alpha-Al2O3 (#167), Zn-Zr pair (Zn_Al–Zr_Al), charge -1, spin 1/2, about C1 symmetry, nucleus: Zr with 6 O at 1.96 to 2.23 Å, part of the defect and with the most spin by HSE06 hybrid DFT (remark: hardly checked against measurements for such a metal; much of the isotropic part may be the PAW potential's error; the isotropic part is numerically unsure by about 3 MHz; the orbital term is left out, and may be large; the isotropic part lacks core polarization) => smallest-magnitude principal value of the ⁹¹Zr hyperfine tensor 103 MHz, A(⁹¹Zr) principal value (middle in magnitude) 116 MHz, A(⁹¹Zr) principal value (largest in magnitude) 191 MHz
monoclinic ZrO2, Ni-for-Zr substitution (Ni_Zr), charge +1, spin 1/2, about C1 symmetry, nucleus: Zr with 7 O at 2.03 to 2.47 Å, 2.47 Å from the atom with the most spin by HSE06 hybrid DFT (remark: hardly checked against measurements for such a metal; a lower, rearranged state exists; the isotropic part is numerically unsure by about 3 MHz; the isotropic part lacks core polarization) => smallest-magnitude principal value of the ⁹¹Zr hyperfine tensor 5.94 MHz, A(⁹¹Zr) principal value (middle in magnitude) 6.33 MHz, A(⁹¹Zr) principal value (largest in magnitude) 7.19 MHz
α-quartz SiO2 (P3221), C on Si's site next to Zr on Si's site, charge +1, spin 1/2, about C1 symmetry, nucleus: Zr with 4 O at 1.90 to 2.07 Å, part of the defect, 2.98 Å from the atom with the most spin by HSE06 hybrid DFT (remark: the isotropic part is numerically unsure by about 3 MHz; the isotropic part lacks core polarization) => smallest-magnitude principal value of the ⁹¹Zr hyperfine tensor 0.64 MHz, A(⁹¹Zr) principal value (middle in magnitude) 0.84 MHz, A(⁹¹Zr) principal value (largest in magnitude) 0.91 MHz